Simulation summary

With LDA+SOC, we obtain for a sheet of HfSTe in P3m1 (3 layers) a density of states within about 0.2 eV of the Fermi level of 0.244 states/eV per atom.